Computed values

Task: estimate the r2SCAN result for the recoil ejection of Cu from the surface of clean (111) surface of Cu₂O (Cu bonded to 1 surface O atom and 1.23 Å lower than the highest atom, initial velocity along the outward normal, 1.24 nm² supercell, T = 0 K).
Answer: length of its Cu-O bond to the surface (before the kick) 1.91 Å, Bader charge of the kicked Cu (before the kick) 0.31 e and mean Bader charge of the O bonded to it (before the kick) -1.09 e